{"formula": "MgBeS2", "sg": "P3m1", "xc": "r2SCANh", "magnetic moment [Bohr magnetons per atom]": 0.00}
{"formula": "ThPO₄I", "sg": "Cmcm", "xc": "r2SCAN+rVV10", "shear modulus μ [GPa]": 34, "E [GPa]": 92}